At the DFT (PBEsol) level, Ni$_5$Fe$_2$Cr in I4/mmm, #139 (remark: doubtful) shows a lowest optical-branch frequency at the BZ center (negative for an imaginary mode) of 125.3 cm-1.